DFT results

When monoclinic InGa2Al3P6 (space group Pm) is calculated with r2SCAN, the calculated Eg is 1.77 eV.
When CuPt-ordered Ga0.5Al0.5As (-1% isotropic strain within the (0001) plane) is calculated with HSE06@PBE, the calculated Eg is 1.48 eV.
We ran HSE06 on tetragonal ordered SnSe0.25Te0.75 (space group P4/mmm) (-4.5% biaxial (001) strain at constant perpendicular cell length) (remark: doubtful: the step to a band edge, which was taken from another method's bands, may not hold here) and found that its calculated Eg is 0.00 eV.
When orthorhombic ordered Ge0.3Si0.7 (space group Imm2) (under 4 GPa) is calculated with PBEsol0, the calculated Eg is 1.51 eV. Experimentally, Ge0.3Si0.7 (alloy, amorphous) has an optical gap of 1.5 eV (film, hydrogenated (a-Si1-xGex:H)).
When Hf2Zr3Ti3Si8 (space group Pmm2) (at 12 GPa) is calculated with PBEsol, the calculated Eg is 0.00 eV.
When monoclinic TiSiO4 (titanium orthosilicate) (space group P2) (uniaxial strain ∥ [010]: -3.6%) is calculated with HSE06, the calculated Eg is 5.38 eV.
We ran GFN1-xTB (tight binding) on trigonal AuCu5I6 (space group P3m1) (+1% isotropic strain within the (11-20) plane) and found that its calculated Eg is 1.88 eV.
We ran TASK on monoclinic Sn3Ge4SeTe6 (space group Cm) (-3% biaxial (001) strain at constant perpendicular cell length) and found that its calculated Eg is 0.30 eV.
We ran HSE06@PBE on w-boron nitride (space group P63mc) and found that its calculated Eg is 6.55 eV. As measured, BN (phase not stated) has a band gap of 6.4 eV (300 K, indirect).
When orthorhombic Ga2AlAs3 (space group Imm2) (+0.8% isotropic strain within the (001) plane) is calculated with HSEsol, the calculated Eg is 1.54 eV.
When ilmenite-type MnSnO3 (space group R-3) (+0.75% uniaxial strain along [1-100]) is calculated with PBEsol (remark: doubtful), the calculated Eg is 0.00 eV.
When Sc3InN4 (space group Cmmm) is calculated with PBEsol, the calculated Eg is 0.69 eV.